Simulation summary

r2SCAN gives orthorhombic LiRu₂B₂ [Cmmm] a bulk modulus of 169 GPa.
HSE06 predicts that rhombohedral Pb₄Hf₃TeO₁₃ [R3m] has a volume of 14.6 Å³ per atom.